Calculated properties

Compound, System, Functional, Remark, Result
"threefold-coordinated Si atom with one dangling bond and three Si neighbours, near the interface between Si₂N₂O and Si(001)", "1.0 Å into the Si from interface 2, total charge -1, reaction: Si-H + H in a bond of the channel → bare Si + H2", HSE06 hybrid DFT, one path at one site in one model; the bonds that change differ from those named; this method missed its lab check, "energy of the initial state relative to the neutral dangling bond alone, H2 in the gas and an electron at the conduction edge of Si -0.53 eV; energy of the transition state relative to the neutral dangling bond alone, H2 in the gas and an electron at the conduction edge of Si 1.48 eV"
Si₄O₅N₂ on Si(001), "Si dangling bond (backed by three Si, a centre of the Pb family) near the interface, 0.9 Å into the Si from interface 1, total charge -1, reaction: Si-H + H in a bond of the channel → bare Si + H2", HISS, one path at one site in one model; the bonds that change differ from those named; the same calculation in HSE06 missed its lab check, "energy of the initial state relative to the neutral dangling bond alone, H2 in the gas and an electron at the conduction edge of Si 0.13 eV; energy of the transition state relative to the neutral dangling bond alone, H2 in the gas and an electron at the conduction edge of Si 0.98 eV; energy of the final state relative to the neutral dangling bond alone, H2 in the gas and an electron at the conduction edge of Si 0.62 eV"